DFT results

At the LDA level, the Zr_La defect in cubic Al₄YLa (space group F4̄3m) (substitution level 1/4) shows a DOS within ~0.4 eV of EF of 0.556 states/eV per atom.
According to GGA-PBE, the neutral Cᵢ defect in trigonal Zr₂HfN₃ (space group P3̄m1) (periodic cell with 36 atoms) has a DOS within ~0.4 eV of EF of 0.313 states/eV per atom.
According to revPBE+D3(BJ), rhombohedral Ga₂SbBi (space group R3m) (remark: doubtful) has a DOS within ~0.4 eV of EF of 0.085 states/eV per atom.
At the r²SCAN level, the Ti_Ta defect in rhombohedral MnV₃Ta₂ (space group R3̄m) (doped with 25% titanium) shows a DOS within ~0.4 eV of EF of 0.563 states/eV per atom.